Calculated properties

Formula; System; Method; Electron affinity [eV]
AgBS2; slab model of the (001) surface, about 9 Å thick (on the ordered crystal's own axes), with Te for the outermost S; DFT (r2SCAN); 4.08